{"compound": "GeSc2Se2Te2(010) surface", "space_group": "Imm2, No. 44", "system": "slab thickness = 8.5 Å", "method": "GGA-PBE", "remark": "doubtful: it includes the strain energy of another functional's geometry", "surface energy γ [J m-2]": 0.24}